First-principles data

amorphous InGaZnO4 (cooled at 270 K/ps), O atom (neighbours Ga at 1.87 Å (which has 4 O), Ga at 1.94 Å (5 O), Zn at 1.99 Å (6 O), Ga at 2.17 Å (4 O); 2.43 Å from the defect) at interstitial H (charge -1; as H on metal; nearest metals Ga at 1.6 Å, Ga at 2.2 Å, In at 2.2 Å, Ga at 2.8 Å and Zn at 3.0 Å) | r²SCAN ΔSCF (remark: not checked against measurements; a learned potential made the glass; usually not the lowest form at this charge; without the cell's charged background, about 0.2 eV higher per unit of positive charge) | core-level O 1s binding-energy shift (relative to its element's mean in the defect-free film): 0.20 eV